Compound  System  Method  N height above the topmost atoms of the clean surface [Å]  Distance of N from the ideal lattice position [Å]  Shortest N–Si distance [Å]  Shortest N–Ir distance [Å]  net charge on nitrogen (Bader partitioning) [e]  Maximum relaxation distance of any host atom [Å]
N in place of one Ir atom 0.6 Å below the Si-terminated IrSi(011) surface  axes b < a < c, N relaxes off the site  rev-vdW-DF2  -1.09  1.10  1.80  2.24  -1.98  0.49